formula & system & functional & remark & desorption energy (E_des) of the etch product [eV] \\
\hline
CuCl2(001) & reaction Cu(CNCH3)* + 2 Cl* → Cu vacancy + CuCl2(CNCH3)(g) at a top Cu atom (originally bonded to 4 Cl), 1.67 nm² slab cell & rev-vdW-DF2//r2SCAN+rVV10 & not checked against measurements; a lower magnetic state may exist; a structure isn't fully relaxed; another spin state is close in energy; includes a change of distant moments; its electronic state is in doubt & 2.80 \\
five-coordinate site of FeF3(01-12) & reaction Fe* + 3 F* → Fe vacancy + FeF3(g) at a top Fe atom (originally bonded to 5 F), 1.33 nm² slab cell & ωB97M-V//r2SCAN+rVV10 & not checked against measurements & 4.93 \\
ZrF4 (β polymorph), (100) surface & reaction Zr(CH3COO)2* + 2 F* → Zr vacancy + ZrF2(CH3COO)2(g) at a top Zr atom (originally bonded to 6 F), 1.54 nm² slab cell & r2SCAN+rVV10 & not checked against measurements & 4.75 \\
five-coordinate site of ScF3(100) & reaction Sc(SCH3)2* + F* → Sc vacancy + ScF(SCH3)2(g) at a top Sc atom (originally bonded to 5 F), 1.62 nm² slab cell & HSE06-D3(BJ)//r2SCAN+rVV10 & not checked against measurements; a state may be metastable; includes a rearrangement of the surface; the vacancy's form may be peculiar to r2SCAN+rVV10 & 6.27 \\
GaF3(01-12) surface at a six-coordinate site & reaction Ga(TMEDA)* + 3 F* → Ga vacancy + GaF3(TMEDA)(g) (TMEDA = tetramethylethylenediamine) at a top Ga atom (originally bonded to 6 F), 2.01 nm² slab cell & ωB97M-V//r2SCAN+rVV10 & not checked against measurements & 5.44 \\
fluorinated bixbyite In2O3(111), F areal density 3.4 × 10¹⁴ cm⁻² & reaction In(CH3COO)3* → In vacancy + In(CH3COO)3(g) at a top In atom (originally bonded to 3 O and 3 F), 1.78 nm² slab cell & HSE06-D3(BJ)//r2SCAN+rVV10 & not checked against measurements; a state may be metastable & 5.33 \\
Ni(111) with an adatom & reaction Ni(HCOO)2* → Ni(HCOO)2(g) at the added Ni atom (originally bonded to 3 Ni), 1.30 nm² cell & RPBE//r2SCAN+rVV10 & not checked against measurements; a state may be metastable; another spin state is close in energy & 1.40 \\
fluorinated rutile SnO2(110), with 9.3 F per nm² & reaction Sn(tfac)3* + F* → Sn vacancy + SnF(tfac)3(g) (tfac = trifluoroacetylacetonate) at a top Sn atom (originally bonded to 5 O and 1 F), 1.29 nm² cell & r2SCAN+rVV10 & not checked against measurements; a state may be metastable; crowded by its periodic images; sensitive to the slab's thickness & 3.46 \\
bare α-Al2O3(0001) & reaction AlCl3(CH3CN)2* + 3 H* (on O) → Al vacancy holding 3 H + AlCl3(CH3CN)2(g) at a top Al atom (originally bonded to 3 O), 1.37 nm² cell & HSE06-D3(BJ)//r2SCAN+rVV10 & not checked against measurements; a state may be metastable; crowded by its periodic images & 3.48 \\
CuCl(110) & reaction Cu(NH3)* + Cl* → Cu vacancy + CuCl(NH3)(g) at a top Cu atom (originally bonded to 3 Cl), 1.60 nm² slab cell & RPBE//r2SCAN+rVV10 & not checked against measurements; the whole slab distorted, so it may not be the real surface & 0.41 \\
fluorinated m-ZrO2(-111) with 18.0 F/nm² & reaction ZrH4* → Zr vacancy + ZrH4(g) at a top Zr atom (originally bonded to 6 F; already out on the surface, 6.4 Å from its lattice site), 1.33 nm² cell of a rebuilt version of the surface & ωB97M-V//r2SCAN+rVV10 & not checked against measurements; includes a rearrangement of the surface; the surface has many rebuilt forms, and lower ones may exist; the surface is metastable, as it has a lower form & 4.10 \\
YF3(010) & reaction YBr2* + F* → Y vacancy + YFBr2(g) at a top Y atom (originally bonded to 8 F), 1.66 nm² slab cell & rev-vdW-DF2//r2SCAN+rVV10 & not checked against measurements & 5.42 \\
β-PbF2(111) & reaction Pb(py)2* + 2 F* → Pb vacancy + PbF2(py)2(g) (py = pyridine) at a top Pb atom (originally bonded to 7 F), 1.35 nm² cell & rev-vdW-DF2//r2SCAN+rVV10 & not checked against measurements; a state may be metastable; crowded by its periodic images; the vacancy's form may be peculiar to r2SCAN+rVV10 & 2.59 \\
β-ZrF4(100) with one added ZrF4 unit & reaction Zr(CO)* + 4 F* → ZrF4(CO)(g) at the added Zr atom (originally bonded to 6 F), 1.54 nm² slab cell & rev-vdW-DF2//r2SCAN+rVV10 & not checked against measurements & 1.49 \\
SnF4(001) & reaction Sn(N2H4)2* + 4 F* → Sn vacancy + SnF4(N2H4)2(g) at a top Sn atom (originally bonded to 6 F), 1.65 nm² cell & ωB97M-V//r2SCAN+rVV10 & not checked against measurements & 4.46 \\
CoO(100) at zero adsorbate coverage & reaction CoCl2(py)2* + 2 H* (on O) → Co vacancy holding 2 H + CoCl2(py)2(g) (py = pyridine) at a top Co atom (originally bonded to 5 O), 1.42 nm² slab cell & rev-vdW-DF2//r2SCAN+rVV10 & not checked against measurements; a state may be metastable; a structure isn't fully relaxed; its electronic state is in doubt & 2.14 \\